Simulation summary

At the LDA (VWN) level, SnPb2MgTe2S2 [P2/m, no. 10] (remark: doubtful: it includes the strain energy of another functional's geometry) shows a mixing energy relative to MgPb2SnTe4 and MgPb2SnS4 in the P2/m structure of 90.01 meV per atom.